Crystal & Space group & Functional & Result \\
\hline
As4 Nb5 & I4/m & PBEsol+DMFT & largest long-lived d-shell local moment in the paramagnetic state 0.087 Bohr magnetons; maximum instantaneous local moment of a d shell 1.721 Bohr magnetons \\
CoNiInSb & P21 & r²SCAN & lattice constant a 4.899 Å; b 4.977 Å; c lattice constant 5.181 Å; mass per unit volume 9.353 g/cm^3; nearest-neighbor distance averaged over all atoms 2.529 Å; angle β between the conventional lattice vectors a and c 95.41 deg \\
Nb5 Ta4 & I4/mmm & MACE-MPA-0 (machine-learned potential) & atomic volume 18 Å³/atom \\
Cu4 Si2 Y3 & C2/m & r²SCAN+SOC & formation energy from the elements -0.6 eV per atom \\